Computed values

wurtzite cadmium selenide
functional: B3PW91
calculated bandgap: 1.8 eV
observed: band gap = 1.74 eV (300 K)

Cs2Mn4Zn2O7 (space group P42/mnm)
functional: DFT (r2SCAN)
magnetization M: 0.0 μ_B/atom

Al₂MnCu (space group P4/mmm, no. 123)
functional: DFT (r2SCAN)
magnetization M: 0.7 μ_B/atom

Cu₂Zn₃O₅ (space group R3m, no. 160)
functional: DFT-PBEsol
density of electronic states g(E) within roughly 0.2 eV on either side of the Fermi level: 0.542 states/eV per atom